Computed values

DFT (PBEsol) predicts that cubic Co1 Mn1 S1 (space group No. 216) has a crystal density of 6.337 g/cm3, an average nearest-neighbor distance of 2.316 Å, a lattice parameter along the a axis of 5.348 Å and a mean distance d_avg of the 4 nearest atoms from the S site of 2.316 Å.